AgPdSbS3 [P212121]
functional: r²SCAN with spin–orbit coupling
valence spin splitting: 17 meV
conduction spin splitting: 5 meV

CaSbF5 [C2/c]
functional: r²SCAN with spin–orbit coupling
valence spin splitting: 0.00 meV
valence spin splitting coefficient α: 0.00 eV Å
conduction spin splitting: 0.00 meV
conduction spin splitting coefficient α: 0.00 eV Å

Rb2PtC2O6 [C2/m]
functional: r²SCAN with spin–orbit coupling
valence spin splitting: 0.00 meV
valence spin splitting coefficient α: 0.00 eV Å
conduction spin splitting: 0.00 meV
conduction spin splitting coefficient α: 0.00 eV Å

orthorhombic PdS2 [Pbca]
functional: r²SCAN with spin–orbit coupling
valence spin splitting: 0.00 meV
valence spin splitting coefficient α: 0.00 eV Å
conduction spin splitting: 0.00 meV
conduction spin splitting coefficient α: 0.00 eV Å

NaKSi2O5 [P2_1/c]
functional: r²SCAN with spin–orbit coupling
valence spin splitting: 0.00 meV
valence spin splitting coefficient α: 0.00 eV Å
conduction spin splitting: 0.00 meV
conduction spin splitting coefficient α: 0.00 eV Å

KRbAs2P [Fmmm]
functional: r²SCAN with spin–orbit coupling
valence spin splitting: 0.00 meV
valence spin splitting coefficient α: 0.00 eV Å
conduction spin splitting: 0.00 meV
conduction spin splitting coefficient α: 0.00 eV Å

orthorhombic AgCsCl2
functional: r²SCAN with spin–orbit coupling
valence spin splitting: 0.00 meV
valence spin splitting coefficient α: 0.00 eV Å
conduction spin splitting: 0.00 meV
conduction spin splitting coefficient α: 0.00 eV Å

C12H14CoLiN10O2 [C2/c]
functional: r²SCAN with spin–orbit coupling
valence spin splitting: 0.00 meV
valence spin splitting coefficient α: 0.00 eV Å
conduction spin splitting: 0.00 meV
conduction spin splitting coefficient α: 0.00 eV Å

HfRa2Se4 [I4/mmm]
functional: r²SCAN with spin–orbit coupling
valence spin splitting: 0.00 meV
valence spin splitting coefficient α: 0.00 eV Å
conduction spin splitting: 0.00 meV
conduction spin splitting coefficient α: 0.00 eV Å

K2NaAg3C6N6 [P-31m]
functional: r²SCAN with spin–orbit coupling
valence spin splitting: 0.00 meV
valence spin splitting coefficient α: 0.00 eV Å
conduction spin splitting: 0.00 meV
conduction spin splitting coefficient α: 0.00 eV Å

InSbO4 [I41md]
functional: r²SCAN with spin–orbit coupling
valence spin splitting: 0.00 meV
conduction spin splitting: 0.00 meV
conduction spin splitting coefficient α: 0.06 eV Å

GaInS3 [P6_1]
functional: r²SCAN with spin–orbit coupling
valence spin splitting: 12 meV
conduction spin splitting: 0.00 meV

Ge4SiSe6 [Cc]
functional: r²SCAN with spin–orbit coupling
valence spin splitting: 62 meV
conduction spin splitting: 68 meV

KH2PO4 [P2/c]
functional: r²SCAN with spin–orbit coupling
valence spin splitting: 0.00 meV
valence spin splitting coefficient α: 0.00 eV Å
conduction spin splitting: 0.00 meV
conduction spin splitting coefficient α: 0.00 eV Å

CdSr3F8 [I4/mmm]
functional: r²SCAN with spin–orbit coupling
valence spin splitting: 0.00 meV
valence spin splitting coefficient α: 0.00 eV Å
conduction spin splitting: 0.00 meV
conduction spin splitting coefficient α: 0.00 eV Å

AcNa2RbBr6 [R3]
functional: r²SCAN with spin–orbit coupling
valence spin splitting: 1 meV
conduction spin splitting: 0.00 meV
conduction spin splitting coefficient α: 0.10 eV Å

Fr2O (francium oxide) [R-3m]
functional: r²SCAN with spin–orbit coupling
valence spin splitting: 0.00 meV
valence spin splitting coefficient α: 0.00 eV Å
conduction spin splitting: 0.00 meV
conduction spin splitting coefficient α: 0.00 eV Å

Cs2Se4S [P-1]
functional: r²SCAN with spin–orbit coupling
valence spin splitting: 0.00 meV
valence spin splitting coefficient α: 0.00 eV Å
conduction spin splitting: 0.00 meV
conduction spin splitting coefficient α: 0.00 eV Å

GeTe2F12 [Pnnm]
functional: r²SCAN with spin–orbit coupling
valence spin splitting: 0.00 meV
valence spin splitting coefficient α: 0.00 eV Å
conduction spin splitting: 0.00 meV
conduction spin splitting coefficient α: 0.00 eV Å

AlBi2Se4Br [C2/m]
functional: r²SCAN with spin–orbit coupling
valence spin splitting: 0.00 meV
valence spin splitting coefficient α: 0.00 eV Å
conduction spin splitting: 0.00 meV
conduction spin splitting coefficient α: 0.00 eV Å

Y2TlF7 [Cmmm]
functional: r²SCAN with spin–orbit coupling
valence spin splitting: 0.00 meV
valence spin splitting coefficient α: 0.00 eV Å
conduction spin splitting: 0.00 meV
conduction spin splitting coefficient α: 0.00 eV Å

La2CaTe4 [I-42d]
functional: r²SCAN with spin–orbit coupling
valence spin splitting: 0.00 meV
conduction spin splitting: 0.00 meV
conduction spin splitting coefficient α: 0.07 eV Å

Ba2SrAs2 [P-3m1]
functional: r²SCAN with spin–orbit coupling
valence spin splitting: 0.00 meV
valence spin splitting coefficient α: 0.00 eV Å
conduction spin splitting: 0.00 meV
conduction spin splitting coefficient α: 0.00 eV Å

AgRb2Br3 [Pnma]
functional: r²SCAN with spin–orbit coupling
valence spin splitting: 0.00 meV
valence spin splitting coefficient α: 0.00 eV Å
conduction spin splitting: 0.00 meV
conduction spin splitting coefficient α: 0.00 eV Å

InAcF6 [Fm-3m]
functional: r²SCAN with spin–orbit coupling
valence spin splitting: 0.00 meV
valence spin splitting coefficient α: 0.00 eV Å
conduction spin splitting: 0.00 meV
conduction spin splitting coefficient α: 0.00 eV Å

NaY(SO4)2 (sodium yttrium sulfate) [P2_1/m]
functional: r²SCAN with spin–orbit coupling
valence spin splitting: 0.00 meV
valence spin splitting coefficient α: 0.00 eV Å
conduction spin splitting: 0.00 meV
conduction spin splitting coefficient α: 0.00 eV Å

Be2CsPH2 [Cmcm]
functional: r²SCAN with spin–orbit coupling
valence spin splitting: 0.00 meV
valence spin splitting coefficient α: 0.00 eV Å
conduction spin splitting: 0.00 meV
conduction spin splitting coefficient α: 0.00 eV Å

AgCsH2I4 [I222]
functional: r²SCAN with spin–orbit coupling
valence spin splitting: 74 meV
valence spin splitting coefficient α: 0.33 eV Å
conduction spin splitting: 0.00 meV
conduction spin splitting coefficient α: 0.10 eV Å

OsFr2O2F4 [C2/m]
functional: r²SCAN with spin–orbit coupling
valence spin splitting: 0.00 meV
valence spin splitting coefficient α: 0.00 eV Å
conduction spin splitting: 0.00 meV
conduction spin splitting coefficient α: 0.00 eV Å

Sr2SnO9P2 [C2/c]
functional: r²SCAN with spin–orbit coupling
valence spin splitting: 0.00 meV
valence spin splitting coefficient α: 0.00 eV Å
conduction spin splitting: 0.00 meV
conduction spin splitting coefficient α: 0.00 eV Å

cubic double perovskite barium yttrium tantalate
functional: r²SCAN with spin–orbit coupling
valence spin splitting: 0.00 meV
valence spin splitting coefficient α: 0.00 eV Å
conduction split off energy: 0.23 eV
conduction spin splitting: 0.00 meV
conduction spin splitting coefficient α: 0.00 eV Å

CaSnP2O8 [C2/c]
functional: r²SCAN with spin–orbit coupling
valence spin splitting: 0.00 meV
valence spin splitting coefficient α: 0.00 eV Å
conduction spin splitting: 0.00 meV
conduction spin splitting coefficient α: 0.00 eV Å